optB88-vdW run on W2NbSi6 (space group C2/m) finished: average DOS within approximately ±0.2 eV of the Fermi level = 0.254 states/eV per atom
LDA run on Al4TaTi (space group Amm2), (010) slab, 7.7 Å thick finished: average DOS within approximately ±0.2 eV of the Fermi level = 0.503 states/eV per atom